Computed values

| Formula | Case | Functional | Remark | C_Q(⁵⁹Co) [MHz] |
|---|---|---|---|---|
| sinoite (disilicon dinitride oxide) | cobalt dopant on a silicon site (Co_Si), charge -1, spin 2, about C1 symmetry, nucleus: Co with 1 O at 1.79 Å and 3 N at 1.88 Å, part of the defect and with the most spin | r2SCAN on HSE06 geometries | not checked against measurements | 157 |